Simulation summary

Task: estimate the optB88-vdW//rev-vdW-DF2 result for the reaction 13/5 Ti5Si3(s) + SiHCl3(g) → 11/5 Ti5Si4(s) + 3/2 TiCl2(s) + 1/2 TiH2(s) (remark: not checked against measurements).
Answer: ΔE_elec of reaction -3.70 eV, free energy of reaction, ΔG_r, at 200 °C and a partial pressure of 1 bar for each gas -2.49 eV, free energy of reaction, ΔG_r, at 300 °C and a partial pressure of 1 bar for each gas -2.25 eV and free energy of reaction, ΔG_r, at 400 °C and a partial pressure of 1 bar for each gas -2.01 eV

Q: What does RPBE//rev-vdW-DF2 give for the reaction Ti(CH3)2Cp2(g) + SiH4(g) → TiSi(s) + 16/7 CpH(g) + 2 H2(g) + 4/7 CH4(g) (remark: this method missed its lab check, putting depositions too far uphill)?
A: The ΔE_elec of reaction is 0.04 eV, the free energy of reaction, ΔG_r, at 200 °C and a partial pressure of 1 bar for each gas is -1.89 eV, the free energy of reaction, ΔG_r, at 300 °C and a partial pressure of 1 bar for each gas is -2.25 eV and the free energy of reaction, ΔG_r, at 400 °C and a partial pressure of 1 bar for each gas is -2.62 eV.

Q: What does RPBE//rev-vdW-DF2 give for the reaction WH2Cp2(g) + 4 CH3CH2OH(g) → W(s) + 4 CH3CHO(g) + 5 C2H4(g) (remark: this method missed its lab check, putting depositions too far uphill)?
A: The ΔE_elec of reaction is 1.72 eV, the free energy of reaction, ΔG_r, at 200 °C and a partial pressure of 1 bar for each gas is -2.13 eV, the free energy of reaction, ΔG_r, at 300 °C and a partial pressure of 1 bar for each gas is -2.85 eV and the free energy of reaction, ΔG_r, at 400 °C and a partial pressure of 1 bar for each gas is -3.55 eV.

Task: estimate the optB88-vdW//rev-vdW-DF2 result for the reaction 6 W(s) + (CH3)3CNH2(g) → W2N(s) + 4 WC(s) + 11/2 H2(g) (remark: not checked against measurements).
Answer: ΔE_elec of reaction -0.29 eV, free energy of reaction, ΔG_r, at 200 °C and a partial pressure of 1 bar for each gas -3.80 eV, free energy of reaction, ΔG_r, at 300 °C and a partial pressure of 1 bar for each gas -4.27 eV and free energy of reaction, ΔG_r, at 400 °C and a partial pressure of 1 bar for each gas -4.75 eV

Task: estimate the r2SCAN+rVV10//rev-vdW-DF2 result for the net deposition reaction Ni(CO)4 (g) + 2 Si2H6 (g) -> NiSi2 (s) + 4 CO (g) + 2 H2 (g) + 2 SiH4 (g) (remark: this method missed its lab check, putting depositions too far uphill).
Answer: ΔE_elec of reaction 1.28 eV, free energy of reaction, ΔG_r, at 200 °C and a partial pressure of 1 bar for each gas -1.83 eV, free energy of reaction, ΔG_r, at 300 °C and a partial pressure of 1 bar for each gas -2.41 eV and free energy of reaction, ΔG_r, at 400 °C and a partial pressure of 1 bar for each gas -2.99 eV

Q: What does optB88-vdW//rev-vdW-DF2 give for the reaction 3 HfSi(s) + SiCl4(g) → 2 HfSi2(s) + HfCl4(g) (remark: this method missed its lab check, putting depositions too far uphill)?
A: The ΔE_elec of reaction is -1.26 eV, the free energy of reaction, ΔG_r, at 200 °C and a partial pressure of 1 bar for each gas is -1.44 eV, the free energy of reaction, ΔG_r, at 300 °C and a partial pressure of 1 bar for each gas is -1.47 eV and the free energy of reaction, ΔG_r, at 400 °C and a partial pressure of 1 bar for each gas is -1.50 eV.

Task: estimate the optB88-vdW//rev-vdW-DF2 result for the reaction 3 Hf(N(CH3)2)4(g) + 9/2 N2H4(g) → Hf3N4(s) + 12 CH3NCH2(g) + 15/2 H2(g) + 5 NH3(g) (remark: this method missed its lab check, putting depositions too far uphill).
Answer: ΔE_elec of reaction 2.84 eV, free energy of reaction, ΔG_r, at 200 °C and a partial pressure of 1 bar for each gas -10.71 eV, free energy of reaction, ΔG_r, at 300 °C and a partial pressure of 1 bar for each gas -12.98 eV and free energy of reaction, ΔG_r, at 400 °C and a partial pressure of 1 bar for each gas -15.28 eV

Q: What does optB88-vdW//rev-vdW-DF2 give for the HfBr4 + SiH3Cl reaction HfBr4(g) + 3/2 SiH3Cl(g) → HfSi(s) + 1/2 SiHCl3(g) + 4 HBr(g) (remark: this method missed its lab check, putting depositions too far uphill)?
A: The ΔE_elec of reaction is 4.09 eV, the free energy of reaction, ΔG_r, at 200 °C and a partial pressure of 1 bar for each gas is 2.92 eV, the free energy of reaction, ΔG_r, at 300 °C and a partial pressure of 1 bar for each gas is 2.70 eV and the free energy of reaction, ΔG_r, at 400 °C and a partial pressure of 1 bar for each gas is 2.48 eV.

Task: estimate the optB88-vdW//rev-vdW-DF2 result for the reaction Ni(CH2CHCH2)Cp(g) + 77/10 O2(g) → Ni(s) + 37/5 CO2(g) + 3/5 CO(g) + 5 H2(g) (remark: this method missed its lab check, putting depositions too far uphill).
Answer: ΔE_elec of reaction -31.10 eV, free energy of reaction, ΔG_r, at 200 °C and a partial pressure of 1 bar for each gas -33.94 eV, free energy of reaction, ΔG_r, at 300 °C and a partial pressure of 1 bar for each gas -34.40 eV and free energy of reaction, ΔG_r, at 400 °C and a partial pressure of 1 bar for each gas -34.88 eV

Q: What does RPBE//rev-vdW-DF2 give for the reaction 40/13 ZrAl3(s) + Zr(N(CH3)2)4(g) → 17/13 Al4C3(s) + 4 AlN(s) + 53/13 ZrC(s) + 12 H2(g) (remark: this method missed its lab check, putting depositions too far uphill)?
A: The ΔE_elec of reaction is -5.48 eV, the free energy of reaction, ΔG_r, at 200 °C and a partial pressure of 1 bar for each gas is -13.32 eV, the free energy of reaction, ΔG_r, at 300 °C and a partial pressure of 1 bar for each gas is -14.39 eV and the free energy of reaction, ΔG_r, at 400 °C and a partial pressure of 1 bar for each gas is -15.49 eV.

Task: estimate the optB88-vdW//rev-vdW-DF2 result for the reaction Sc(acac)3(g) + SiHCl3(g) → ScSi(s) + 9/2 C2H2(g) + 6 CO(g) + 5 H2(g) + 3 HCl(g) (acac: acetylacetonate) (remark: this method missed its lab check, putting depositions too far uphill).
Answer: ΔE_elec of reaction 26.97 eV, free energy of reaction, ΔG_r, at 200 °C and a partial pressure of 1 bar for each gas 13.30 eV, free energy of reaction, ΔG_r, at 300 °C and a partial pressure of 1 bar for each gas 10.89 eV and free energy of reaction, ΔG_r, at 400 °C and a partial pressure of 1 bar for each gas 8.48 eV

Q: What does RPBE//rev-vdW-DF2 give for the reaction Ni(EtCp)2(g) + SiH3N(CH3)2(g) → NiSi(s) + 2 cyclo[C(CHCH3)CHCHCHCH](g) + CH3NCH2(g) + 3 H2(g) (remark: this method missed its lab check, putting depositions too far uphill)?
A: The ΔE_elec of reaction is 1.31 eV, the free energy of reaction, ΔG_r, at 200 °C and a partial pressure of 1 bar for each gas is -1.75 eV, the free energy of reaction, ΔG_r, at 300 °C and a partial pressure of 1 bar for each gas is -2.27 eV and the free energy of reaction, ΔG_r, at 400 °C and a partial pressure of 1 bar for each gas is -2.80 eV.

Q: What does optB88-vdW//rev-vdW-DF2 give for the reaction Co(acac)2(g) + Si2H6(g) → CoSi2(s) + 6/5 CH2CCCCH2(g) + 4 CO(g) + 38/5 H2(g) (acac: acetylacetonate) (remark: this method missed its lab check, putting depositions too far uphill)?
A: The ΔE_elec of reaction is 8.80 eV, the free energy of reaction, ΔG_r, at 200 °C and a partial pressure of 1 bar for each gas is 0.25 eV, the free energy of reaction, ΔG_r, at 300 °C and a partial pressure of 1 bar for each gas is -1.22 eV and the free energy of reaction, ΔG_r, at 400 °C and a partial pressure of 1 bar for each gas is -2.70 eV.

Task: estimate the RPBE//rev-vdW-DF2 result for the reaction Mo(C6H6)2(g) + 12 HCOOH(g) → Mo(s) + 24 CO(g) + 18 H2(g) (remark: this method missed its lab check, putting depositions too far uphill).
Answer: ΔE_elec of reaction 23.78 eV, free energy of reaction, ΔG_r, at 200 °C and a partial pressure of 1 bar for each gas -0.48 eV, free energy of reaction, ΔG_r, at 300 °C and a partial pressure of 1 bar for each gas -4.55 eV and free energy of reaction, ΔG_r, at 400 °C and a partial pressure of 1 bar for each gas -8.64 eV

Q: What does r2SCAN+rVV10//rev-vdW-DF2 give for the reaction Ru(EtCp)(dmpd)(g) + 38/3 O3(g) → Ru(s) + 14 CO2(g) + 10 H2O(g) (dmpd: 2,4-dimethylpentadienyl) (remark: this method missed its lab check, putting depositions too far uphill)?
A: The ΔE_elec of reaction is -100.50 eV, the free energy of reaction, ΔG_r, at 200 °C and a partial pressure of 1 bar for each gas is -106.93 eV, the free energy of reaction, ΔG_r, at 300 °C and a partial pressure of 1 bar for each gas is -108.38 eV and the free energy of reaction, ΔG_r, at 400 °C and a partial pressure of 1 bar for each gas is -109.80 eV.

Task: estimate the rev-vdW-DF2 result for the reaction consuming 5 Mo(CO)6(g) and 3 SiH3N(CH3)2(g) and releasing 3 CH3NCH2(g), 30 CO(g) and 6 H2(g) per Mo5Si3(s) formed (remark: this method missed its lab check, putting depositions too far uphill).
Answer: ΔE_elec of reaction 26.19 eV, free energy of reaction, ΔG_r, at 200 °C and a partial pressure of 1 bar for each gas 3.32 eV, free energy of reaction, ΔG_r, at 300 °C and a partial pressure of 1 bar for each gas -0.95 eV and free energy of reaction, ΔG_r, at 400 °C and a partial pressure of 1 bar for each gas -5.18 eV

Q: What does rev-vdW-DF2 give for the reaction Ti(CH3CH(CH3)O)4(g) + 5 AlH(CH3)2(g) → TiAl(s) + 4 Al(CH3CH(CH3)O)(CH3)2(g) + 3/2 H2(g) + 2 CH4(g) (remark: this method missed its lab check, putting depositions too far uphill)?
A: The ΔE_elec of reaction is -3.61 eV, the free energy of reaction, ΔG_r, at 200 °C and a partial pressure of 1 bar for each gas is -3.75 eV, the free energy of reaction, ΔG_r, at 300 °C and a partial pressure of 1 bar for each gas is -3.85 eV and the free energy of reaction, ΔG_r, at 400 °C and a partial pressure of 1 bar for each gas is -3.93 eV.

Task: estimate the RPBE//rev-vdW-DF2 result for the reaction NbCp(CO)4(g) + 4 SiH3Cl(g) → NbSi2(s) + 2 SiH2Cl2(g) + 5/3 CH3CCH(g) + 4 CO(g) + 19/6 H2(g) (remark: this method missed its lab check, putting depositions too far uphill).
Answer: ΔE_elec of reaction 3.52 eV, free energy of reaction, ΔG_r, at 200 °C and a partial pressure of 1 bar for each gas -0.58 eV, free energy of reaction, ΔG_r, at 300 °C and a partial pressure of 1 bar for each gas -1.37 eV and free energy of reaction, ΔG_r, at 400 °C and a partial pressure of 1 bar for each gas -2.16 eV

Task: estimate the optB88-vdW//rev-vdW-DF2 result for the reaction 2 Al(CH3CH(CH2)CH3)3(g) + Cu(acac)2(g) → CuAl2(s) + 3/2 CH3CHCHC(CH3)O(g) + 6 CH3C(CH2)CH3(g) + 5/2 CO(g) + 4 H2(g) (acac: acetylacetonate) (remark: this method missed its lab check, putting depositions too far uphill).
Answer: ΔE_elec of reaction 6.97 eV, free energy of reaction, ΔG_r, at 200 °C and a partial pressure of 1 bar for each gas -2.21 eV, free energy of reaction, ΔG_r, at 300 °C and a partial pressure of 1 bar for each gas -3.85 eV and free energy of reaction, ΔG_r, at 400 °C and a partial pressure of 1 bar for each gas -5.50 eV

Q: What does rev-vdW-DF2 give for the reaction 67/5 CuAl(s) + Cu(P(CH3)3)Cp(g) → 8/5 Cu9Al4(s) + 3/2 Al4C3(s) + AlP(s) + 7/2 CH4(g) (remark: this method missed its lab check, putting depositions too far uphill)?
A: The ΔE_elec of reaction is -5.16 eV, the free energy of reaction, ΔG_r, at 200 °C and a partial pressure of 1 bar for each gas is -6.55 eV, the free energy of reaction, ΔG_r, at 300 °C and a partial pressure of 1 bar for each gas is -6.78 eV and the free energy of reaction, ΔG_r, at 400 °C and a partial pressure of 1 bar for each gas is -7.01 eV.

Task: estimate the r2SCAN+rVV10//rev-vdW-DF2 result for the reaction Sc(Me-amd)Cp2(g) + 4 Al(CH3)3(g) → Al3Sc(s) + AlCp(g) + 19/2 C2H4(g) + 2 HCN(g) + 5 H2(g) (Me-amd: N,N'-dimethylacetamidinate) (remark: this method missed its lab check, putting depositions too far uphill).
Answer: ΔE_elec of reaction 14.79 eV, free energy of reaction, ΔG_r, at 200 °C and a partial pressure of 1 bar for each gas 6.37 eV, free energy of reaction, ΔG_r, at 300 °C and a partial pressure of 1 bar for each gas 4.87 eV and free energy of reaction, ΔG_r, at 400 °C and a partial pressure of 1 bar for each gas 3.38 eV

Task: estimate the RPBE//rev-vdW-DF2 result for the reaction Ir(CH2CHCHCH2)Cp(g) + CH3OH(g) → Ir(s) + 9/2 C2H2(g) + CO(g) + 3 H2(g) (remark: this method missed its lab check, putting depositions too far uphill).
Answer: ΔE_elec of reaction 9.63 eV, free energy of reaction, ΔG_r, at 200 °C and a partial pressure of 1 bar for each gas 3.95 eV, free energy of reaction, ΔG_r, at 300 °C and a partial pressure of 1 bar for each gas 2.98 eV and free energy of reaction, ΔG_r, at 400 °C and a partial pressure of 1 bar for each gas 1.99 eV

Task: estimate the RPBE//rev-vdW-DF2 result for the reaction Ti(N(CH3)2)3Cp(g) + 2 SiH3Cl(g) → TiSi2(s) + CpH(g) + 3 CH3NCH2(g) + 3 H2(g) + 2 HCl(g) (remark: this method missed its lab check, putting depositions too far uphill).
Answer: ΔE_elec of reaction 4.43 eV, free energy of reaction, ΔG_r, at 200 °C and a partial pressure of 1 bar for each gas -0.04 eV, free energy of reaction, ΔG_r, at 300 °C and a partial pressure of 1 bar for each gas -0.85 eV and free energy of reaction, ΔG_r, at 400 °C and a partial pressure of 1 bar for each gas -1.66 eV

Q: What does optB88-vdW//rev-vdW-DF2 give for the reaction 7/2 [Al(N(CH3)2)3]2(g) + ZrI4(g) → ZrAl3(s) + 4 Al(N(CH3)2)2I(g) + 13 CH3NCH2(g) + 13/2 H2(g) (remark: this method missed its lab check, putting depositions too far uphill)?
A: The ΔE_elec of reaction is 25.69 eV, the free energy of reaction, ΔG_r, at 200 °C and a partial pressure of 1 bar for each gas is 8.49 eV, the free energy of reaction, ΔG_r, at 300 °C and a partial pressure of 1 bar for each gas is 5.44 eV and the free energy of reaction, ΔG_r, at 400 °C and a partial pressure of 1 bar for each gas is 2.37 eV.